Calculated properties

elementary step (CH3)3CNH2(ads) → CH3C(CH2)(CH3)NH2(ads) + H(ads) on Mo(110) at a toluene precoverage of 1.1 nm⁻², surface cell area 1.75 nm² | rev-vdW-DF2 | transition-state C–H bond length for the bond being broken 1.53 Å | rigid-slab imaginary frequency at the first-order saddle point, given as a positive number 1055 cm⁻¹ | net Bader charge of the adsorbate at the transition state -0.38 e | zero-point energy correction to the forward activation energy -0.18 eV
a 4-atom Pd cluster on bare rutile TiO2(110), lowest flat-lying form | r2SCAN+rVV10 (remark: depends on the slab's thickness) | minimum Pd-Pd interatomic distance in the cluster 2.48 Å | distance to the nearest surface O atom 2.18 Å | overall charge state of the cluster from Bader charge analysis 0.53 e | cluster-projected net spin moment, Hirshfeld scheme 0.0 μ_B | adhesion energy relative to the free cluster frozen in its supported geometry (positive = bound) 4.80 eV
wurtzite GaN (P63mc), Li on Ga's site next to S on N's site, charge +1, spin 1, about Cs symmetry, nucleus: N with 4 Ga at 1.94 to 1.96 Å, 3.0 Å from the atom with the most spin, mean of 2 alike | r2SCAN on HSE06 geometries | ¹⁴N nuclear quadrupole coupling constant 0.24 MHz | local spin population from Voronoi analysis 0.050 electrons
3C-SiC, F on the C site (F_C), spin magnetic moments of 0 and 1 μB in charge states +3 and +2, respectively | r²SCAN (remark: such energies were too low in their lab check) | vertical PL energy, conduction band electron captured by the defect at q = +3 0.89 eV | vertical defect-to-conduction-band transition energy, initial charge +2 1.23 eV | vertical luminescence energy for valence-band hole capture, initial defect charge +2 0.49 eV | vertical photoionization energy for hole emission from charge state +3 0.83 eV
TaC (Fm-3m, No. 225), freestanding (111) thin film (t = 2.97 nm), 23 atomic planes, both outermost planes Ta, [10-1] transport at 300 K | PBEsol + non-self-consistent spin-orbit coupling on rescaled r2SCAN geometries (remark: not checked against measurements) | ballistic conductance per unit width at E − EF = -0.2 eV 22.8 G₀/nm | ballistic conductance per unit width at E − EF = -0.1 eV 22.6 G₀/nm | ballistic conductance per unit width at E − EF = +0.1 eV 20.8 G₀/nm | ballistic conductance per unit width at E − EF = +0.2 eV 23.9 G₀/nm
Pt (Fm-3m, No. 225), vacancy-trapped phosphorus, vacancy creation plus P insertion from a P2 gas reservoir, P–Pt coordination number 8 | r2SCAN+rVV10 on rescaled r2SCAN geometries (remark: not checked against measurements; run without spin, though r2SCAN would give the crystal moments) | energy of solution ΔE_sol (ZPE not included) -1.08 eV | heat of solution with the ZPE correction calculated in r2SCAN -1.06 eV
SiCl3CH3 + Al(CH3)3 → SiCl2(CH3)2 + Al(CH3)2Cl (gas-phase ligand exchange) | ωB97X-D3(BJ) | length of the newly formed Si–C bond in the first product 1.85 Å | Si-C Mayer BO (bond formed, product 1) 1.16 | Hirshfeld charge q(Si) in the first product 0.38 e | length of the newly formed Al–Cl bond in the second product 2.11 Å | MBO(Al–Cl) for the new bond in the second product 1.14 | Hirshfeld atomic charge of Al in the second reaction product 0.58 e
bixbyite In2O3 (Ia-3, No. 206), B on the In site (B_In), C2 In site, +3 charge, spin-polarized with 1 unpaired electron(s), off-site B | HSE | smallest eigenvalue of the on-site force-constant matrix of B 20.7 eV/Å² | on-site force constant of B along the intermediate principal axis 24.2 eV/Å² | largest eigenvalue of the on-site force-constant matrix of B 34.6 eV/Å²
Ta (Im-3m), S trapped at a vacancy, S next to 5 Ta | r²SCAN | S Bader charge -1.30 e | V_Bader(S) 18.7 Å³
sinoite (Si2N2O), B–C defect pair (B_Si–C_N), charge -1, spin 1/2, about C1 symmetry, nucleus: Si with 1 O at 1.63 Å and 3 N at 1.70 to 1.74 Å, 4.2 Å from the atom with the most spin | HSE (remark: the isotropic part lacks core polarization) | ²⁹Si principal hyperfine coupling constant (smallest in magnitude) -7.15 MHz | ²⁹Si principal hyperfine coupling constant (intermediate in magnitude) -7.27 MHz | largest-magnitude principal value of the ²⁹Si hyperfine tensor -9.26 MHz
aqueous cleavage of the Hf-N bond of Hf(NH2)3-NHHf(NH2)3 (a cluster model of a nitrogen-rich nitride of Hf) by HF2⁻, 3 extra explicit H2O, [etchant] = 1 M, incoming ligand coordinates to the metal first | ωB97M-V/C-PCM//B3LYP-D4 (remark: this method missed its lab check; the metal has fewer neighbors than in many solids, so may react far more easily than its film; the metal may hold too few waters; ωB97M-V's barriers on metals are below measured ones; forms with a further bridge, which can be much lower, were left out) | Gibbs free energy of activation ΔG‡ at 25 °C for the greatest climb from the reactants or any previously reached minimum 51.6 kJ mol⁻¹ | log10 k (Eyring, per bond, k in s⁻¹, 25 °C, 1 M etchant) 3.8
the transition state of the gas-phase ligand exchange Ni(CH2CHCH2)Cp + BCl3 → NiCpCl + BCl2CH2CHCH2, singlet path, step 1 of 2 | ωB97X-D3(BJ) (remark: spin-contaminated) | d(Ni–C) for the bond broken by the reaction 2.04 Å | MBO of the Ni–C bond that breaks in the reaction 1.20 | d(B–Cl) for the bond broken by the reaction 1.90 Å | MBO of the B–Cl bond that breaks in the reaction 0.98 | d(Ni–Cl) for the bond formed by the reaction 3.03 Å | Mayer bond order (MBO) of the Ni–Cl bond created during the reaction 0.15
Si, Ge–Cu defect pair (Ge_Si–Cu_i), charge 0, spin 1/2, about C2v symmetry, nucleus: Si with 3 Si at 2.35 to 2.38 Å, 1 Ge at 2.44 Å and 1 Cu at 2.45 Å, 2.45 Å from the atom with the most spin, mean of 2 alike | HSE (remark: probably depends on the cell's size) | local spin population from Voronoi analysis 0.015 electrons | s contribution to the site's PAW-sphere spin magnetisation 0.003 electrons | p contribution to the site's PAW-sphere spin magnetisation -0.001 electrons | d-projected spin magnetization within the atom's PAW sphere 0.004 electrons
isolated Tc⁰–Re⁰ atom pair, pair energy minus the sum of the isolated-atom energies, lowest state found | scalar-relativistic MP2 (remark: not checked against measurements) | pair interaction energy at an interatomic distance of 0.35 Å 10745.5 eV | pair interaction energy at an interatomic distance of 0.4 Å 7358.4 eV
In-Ga-Zn oxide (amorphous, 1:4:1 metal atomic ratio), metal atom (of those within 4 Å) whose 1s level changes most at an O vacancy (charge +2) | HSE06 ΔSCF on r2SCAN geometries (remark: not checked against measurements; a learned potential made the glass; without the cell's charged background, about 0.2 eV higher per unit of positive charge; most sites include a lasting rearrangement of the glass) | Zn 2p CLS (min. of 8 Zn sites, site BE minus average Zn BE in the defect-free film) -0.21 eV | Zn 2p binding energy minus its mean over Zn atoms in the defect-free film, highest of 8 sites where the atom in question is Zn 1.12 eV
2×1-reconstructed Ge(100) slab with both atoms of every dimer singly Cl-terminated, O atom (in O4Ru; bonded to Ru, and to Ge of the surface; one of 2 alike) of reacted RuO4 (inserted into a surface bond), surface coverage 0.78 nm⁻² | r2SCAN on r2SCAN+rVV10 geometries (remark: other products may be lower) | ground-state q_Bader(O) -1.01 e | highest minus lowest initial-state O 1s core-level shift (CLS) among like atoms 0.16 eV
gas-phase dissociative ionization e⁻ + SbH(tBu)2 → SbH(tBu)⁺ (rearranged) + tBu + 2 e⁻ | r2SCAN-D4//ωB97X-D3(BJ) (remark: not checked against measurements) | thermodynamic energy threshold E_thr at 0 K 9.28 eV
H_O (one H on an O site) in amorphous In-Ga-Mg oxide with In:Ga:Mg = 1:1:1 | HISS (remark: a learned potential made the glass; not checked against measurements; some of its traps are shallow in r2SCAN, and may ionise in a larger cell) | spread (1σ) of the +1/-1 defect transition level over sites 0.34 eV | σ of ε(+1/-1) over sites, after any downhill hop at each charge 0.32 eV
fourth intermediate in the aqueous cleavage of the Si-N bond of Si(NH2)2F-N(SiH3)2 (a cluster model of silicon nitride) by H3PO4 with H3O⁺, 3 further explicit waters, etchant at 1 mol/L, its parts already together, associative path; at this point: adduct | ωB97M-V/SMD//B3LYP-D4 | Wiberg bond order (WBO) of the silicon–nitrogen bond to the leaving group 0.62 | intrinsic atomic orbital partial charge on the central silicon atom 1.79 e | leaving N atom charge (IAO) -1.32 e
gas-phase reaction HfCpCl3 + cyclo[OSiH2OSiH2OSiH2] → Hf(OSiH2OSiH2OSiH2(cyclo[CHCHCHCHCH]))Cl3, second reactant: a molecular model of a siloxane ring of three Si; surface modeled: silica | ωB97M-V//ωB97X-D3(BJ) (remark: not checked against measurements; another of the model's groups binds in the highest saddle, which may lie too low) | H(TS) − H(separated reactants) at 298 K on the singlet (S = 0) surface 147.0 kJ mol⁻¹
α-Al2O3, As on the O site (As_O), spin magnetic moments of 0 and 1 μB in charge states +3 and +2, respectively, metastable in charge state +3 | HSE06 + one-dimensional multiphonon theory (remark: it has rearranged away from the named sites; one charge is never the lowest (negative U); the repulsion is overstated; such values missed their lab check badly, and real capture can be far faster) | hole capture cross section by direct multiphonon emission at room temperature for the defect in charge state +2 7.8e-23 cm² | hole capture cross section by direct multiphonon emission at 150 K for the defect in charge state +2 1e-24 cm² | hole capture cross section by direct multiphonon emission at 450 K for the defect in charge state +2 8.5e-22 cm² | hole trapping coefficient at room temperature via direct multiphonon emission, trap charge state +2 prior to capture 6.2e-16 cm³/s | thermal activation energy of σp near 300 K, hole capture by the defect in charge state +2 0.16 eV
clean AlN(10-10), neutral P atom on N's site, 1.23 nm² cell | r2SCAN+rVV10 | average P–host bond length in the topmost atomic layer 2.31 Å | d_mean of the P–host bonds, P in the 2nd atomic layer 2.27 Å | average phosphorus–host bond length (phosphorus in the third atomic layer) 2.37 Å | mean P–host nearest-neighbor distance in the fourth atomic layer 2.20 Å | mean bond length ⟨d(P–host)⟩ for P at a site in the 6th atomic layer 2.19 Å
third transition state for Al–P bond cleavage in AlCl2(H2O)-PH2 (AlP cluster model) by HF in water, 3 further explicit waters, etchant at 1 mol/L, a path on which the metal first binds the new group; at this point: Al-P breaks | B3LYP-D4/C-PCM | length of the Al–P bond to the leaving group 2.976 Å | imaginary frequency (absolute value) 56 cm⁻¹
interstitial H near the HfO2/GaAs(110) interface, 6.2 Å into the GaAs from interface 2, the lower (110) face of GaAs against HfO2, bonded to 1 As + 1 Ga at charge +1, bonded to 1 Ga at charge -1 | TASK (remark: one site in one model; a metastable level in HSE06; its depth differs with its charge; the same calculation in HSE06 missed its lab check) | Et − Ev (+1/0), GaAs 1.23 eV
AlN, Co on the Al site (Co_Al), charge -1, spin 3/2, about C3v symmetry, nucleus: N with 3 Al at 1.84 to 1.86 Å and 1 Co at 2.02 Å, 2.02 Å from the atom with the most spin, mean of 3 alike | HSE | p contribution to the site's PAW-sphere spin magnetisation 0.031 electrons
Zr2Al2O7 (amorphous), reaction Zr-O + HCl → Zr-Cl + H-O of one molecule with one Zr-O bond, one representative 2.32 Å Zr–O bond, attacked Zr bonded to 8 O, leaving O bonded to 2 Al and 2 Zr at 95°, 97° and 107° to the bond, product state | r2SCAN+rVV10 (remark: a learned potential made the glass; other bonds change too; the molecule falls apart with no barrier; the attacked bond doesn't fully break) | Zr–O distance (attacked atom to leaving atom) 2.24 Å | separation between the Zr under attack and the incoming molecule's Cl 2.73 Å | Cl(molecule)–H(transferred) distance 3.59 Å | leaving O–transferred H separation 1.00 Å
ALD surface step Si2H6* + F* → SiH3SiH2* + HF* on Ru(0001) with 11.8 nm⁻² of preadsorbed F, surface cell area 1.02 nm² | r2SCAN+rVV10//rev-vdW-DF2 (remark: the same calculation in rev-vdW-DF2 missed its lab check on clean surfaces' barriers; it may split as it lands; only an estimate, as no saddle converged) | reaction barrier referenced to the separately adsorbed reactants 0.16 eV
OsSi (Pm-3m), free-standing 0.79 nm diameter [110] nanowire, 16 atoms per repeat, as Os8Si8 | PBEsol on rescaled r2SCAN geometries | max. site magnetic moment 0.44 μ_B | minimum local magnetic moment (negative if antiparallel to the largest) -0.02 μ_B | Σμ_i over all atoms in the 16-atom cell 2.22 μ_B
GaAs, Mg–Li defect pair (Mg_Ga–Li_i), charge 0, atom: Li with 4 As at 2.48 to 2.51 Å, 1 Mg at 2.89 Å and 5 Ga at 2.89 to 2.92 Å, part of the defect | r²SCAN | Li Bader charge q (ground state) 0.84 e
substitutional B on the C site with added H near the SiO2/4H-SiC{0001} interface, 6.4 Å deep in 4H-SiC, interface 1, Si-face (0001) 4H-SiC/SiO2 | TASK (remark: one site in one model; one charge is only metastable; the same calculation in HSE06 missed its lab check) | thermodynamic transition level ε(0/-1) relative to the 4H-SiC valence band maximum 3.32 eV
a free-standing (10-10) film of 6 cation layers cut from wurtzite (P63mc) AlN, 3×2 cell, bare, doped with 1 In for Al per 92 Å² cell, dopants in the middle layers | r2SCAN on r2SCAN+rVV10 geometries (remark: not checked against measurements) | solution energy (taking up wurtzite InN and giving off wurtzite AlN) 0.659 eV per In | vacuum-level step change abs(ΔE_vac(doped) − ΔE_vac(undoped)) 0.04 eV
In-Ga-Zn oxide (amorphous, 2:1:3 metal atomic ratio), Zn atom (bonded to 4 O; 2.42 Å from the defect) at interstitial H (charge +1; as a hydroxyl; nearest metals Zn at 2.4 Å, Zn at 2.5 Å, Zn at 2.6 Å, Ga at 2.9 Å and Zn at 3.2 Å) | LAK on r2SCAN geometries (remark: such values missed their lab check; a learned potential made the glass; includes a lasting rearrangement of the glass) | nuclear quadrupole coupling constant C_Q of ⁶⁷Zn -11.0 MHz